First-principles data

HSE06 predicts that Pb3Sn3Se2Te4 (C2/m) has a ΔEf of -0.40 eV atom⁻¹.
MVS gives a two-dimensional (2D) nanosheet of RhNbSe2Te2 (Pm) (2 layers) (remark: doubtful) an electron work function of 5.45 eV.
r2SCAN+D3(BJ)+SOC gives Hf8C3N2 (C2/m) a density of states within about 0.4 eV of the Fermi energy of 0.379 states/eV per atom.
r2SCAN+rVV10 predicts that a two-dimensional (2D) nanosheet of NiCO5 (P1) (1 layer) (remark: doubtful: the run may have ended in a false, metastable or unconverged electronic or spin state) has a ΔEf of -0.82 eV atom⁻¹.
mBEEF predicts that the neutral gold vacancy (VAu) (next to 8 Au and 4 Nb) in NbAu4Ag (P4/mmm) (24-atom cell, from the pure elements) (remark: doubtful: it includes the strain energy of another functional's geometry) has an E_form of 1.68 eV.
PBEsol gives Cu4Ge2SeSTe4 (Cm) a ΔEf of -0.11 eV atom⁻¹.
r2SCAN+D3(BJ)-ATM predicts that a (110) slab of Pd5Sn2 (Ibam) (11.5 Å film) has a surface formation energy of 1.35 J m⁻².
r2SCAN gives a neutral La vacancy in LaRhAsO (P4/nmm) (32-atom cell, from the pure elements) an E_form of 6.38 eV.
PBEsol predicts that TaNb2WC4 (R3m) has a cell volume per atom of 10.8 Å3/atom.
PET-OMat-S (machine-learned potential) predicts that neutral titanium on the silver site (TiAg) (4-fold site) in Ti3Ag3S8 (R-3m) (28-atom cell, from the pure elements) has an E_form of -2.46 eV.
r2SCAN predicts that Co3Pt3Cu (R3m) has a ΔEf of 0.02 eV atom⁻¹.
HSE06 gives a tellurium-for-calcium substitution (TeCa) in Ca2SnO4 (calcium orthostannate) (Pbam) (1 in 8) a lattice parameter a of 5.796 Å, a lattice constant b of 9.870 Å, a cell length c of 3.269 Å and a ΔV/V (per-atom volumes) of 2.634 %.
PBEsol predicts that a (100) slab of Ba2HgSb2 (Cmc2_1) (7.3 Å film) has an ionisation energy of 3.75 eV.
r2SCAN+rVV10 gives a (110) slab of PdCrO4 (I4_1md) (6.7 Å film) an EA of 6.52 eV.
PBEsol gives a sulfur-for-phosphorus substitution (SP) (9-fold site) in MgCo6P4 (P-6m2) (1 in 12) a substitution energy of 1.25 eV.
r2SCAN predicts that the (010) surface of Gd2Si2O7 (P21/c) (16.5 Å film) has an EA of 2.22 eV.
vdW-DF3-opt1 gives a (010) slab of Au2Cu (Pnma) (8.0 Å film) (remark: doubtful: it includes the strain energy of another functional's geometry) a surface formation energy of 1.37 J m⁻².
SG4 gives a (10-10) slab of TiIr3 (P6_3/mmc) (9.5 Å film) (remark: doubtful) a density of states within about 0.2 eV of the Fermi energy of 0.939 states/eV per atom.
r2SCAN+rVV10 gives an iron-for-palladium substitution (FePd) in Ti2IrPdCu2Al2 (P-4m2) (1 in 4) a density of states within about 0.4 eV of the Fermi energy of 0.554 states/eV per atom.
HSE06 gives Hf substituting for Sc in ScIn2N3 (P-3m1) (1 in 4) a calculated maximum gap around the Fermi energy of 1.951 eV and a calculated electronic gap between occupied and empty levels of 0.000 eV.
r2SCAN+rVV10 gives the (001) surface of ZrFe4Si2 (P42/mnm) (9.2 Å film) an electron work function of 4.60 eV.
MS2 predicts that NbFeCoGa (F-43m) has a net magnetic moment μ of 0.25 μB per atom.
PBEsol predicts that a (100) slab of Zr4RhGe (I422) (13.1 Å film) has a density of states within about 0.2 eV of the Fermi energy of 1.048 states/eV per atom.
r2SCAN gives a (010) slab of AuCuSn3 (P-1) (13.8 Å film) an electron work function of 4.35 eV.
MS1 gives a (001) slab of RhBiSe (P2_13) (12.6 Å film) an EA of 4.40 eV.
PBEsol gives Sc4Ir2CuAgAl8 (Cm) a cell volume per atom of 16.9 Å3/atom.
HISS gives a zinc-for-magnesium substitution (ZnMg) in Ca3MgO4 (Pmmm) (1 in 4) a calculated maximum gap around the Fermi energy of 6.216 eV and a calculated electronic gap between occupied and empty levels of 6.216 eV.
SevenNet-0 (machine-learned potential) gives a neutral Ge vacancy in Na2TiGeO5 (P4/nmm) (36-atom cell, from the pure elements) an E_form of 11.05 eV.
r2SCAN gives Ti3Ta2C4 (C2/m) a cell volume per atom of 11.6 Å3/atom.
HSEsol predicts that a neutral Se vacancy (site 2 of 3) in Sb6SSe3Te5 (P1) (30-atom cell) has a calculated maximum gap around the Fermi energy of 0.578 eV and a calculated electronic gap between occupied and empty levels of 0.578 eV.
r2SCAN predicts that an indium-for-gallium substitution (InGa) in MgAu2Ga (P6_3/mmc) (1 in 8) has a substitution energy of 0.16 eV.
HSE06 predicts that TaRu3Ge2 (P4/mmm) (remark: doubtful: it includes the strain energy of another functional's geometry) has a ΔEf of -0.44 eV atom⁻¹.